Computed values

Calculations on the P_In-Sn_In associate in InP (global-minimum configuration found for each charge state) with DFT-HSE06 (remark: the pair may not be bound) yield a lowest principal value of the elastic dipole (positive if it expands the crystal) (charge +3, Fermi level at the valence band top) of -4.1 eV, a middle principal value of the elastic dipole (positive if it expands the crystal) (charge +3, Fermi level at the valence band top) of -3.7 eV and a highest principal value of the elastic dipole (positive if it expands the crystal) (charge +3, Fermi level at the valence band top) of -3.4 eV.

Calculations on Ca on La's site next to F on O's site in rhombohedral LaAlO3 (space group R-3c) (in its lowest form at each charge) with DFT-r2SCAN (remark: rough, as the host's stress is far from linear; depends on the cell's size; not checked against measurements) yield a lowest principal value of the elastic dipole (positive if it expands the crystal) (charge 0) of -8.6 eV, a middle principal value of the elastic dipole (positive if it expands the crystal) (charge 0) of -7.3 eV and a highest principal value of the elastic dipole (positive if it expands the crystal) (charge 0) of 9.6 eV.